First-principles data

r²SCAN+rVV10 predicts that In3SBr7 (P3m1, #156) has a splitting of the top two valence bands of 0.00 eV.